Computed values

When Zr3Te4 in R-3m is calculated with HSE06 hybrid DFT, the theoretical E<sub>g</sub> is 0.00 eV.
When CsBi<sub>2</sub>F<sub>7</sub> in Cmmm (ε_[001] = +1.5%, uniaxial) is calculated with SOGGA, the strain energy E<sub>s</sub> is 1.415 meV per atom and the uniaxial stress σ (positive in tension) is 1.957 GPa.
We ran vdW-DF-cx on BiSeCl in P6<sub>3</sub>mc and found that its ΔH<sub>f</sub> is -0.79 eV per atom.
When MnAgZnIn in P4mm is calculated with PET-OMat-S (machine-learned potential) (remark: doubtful: it relaxed to a cell whose proportions differ from the given one's by over 8%), the wavenumber of the lowest-lying optical phonon at the Brillouin zone centre (negative if imaginary) is 67.75 1/cm.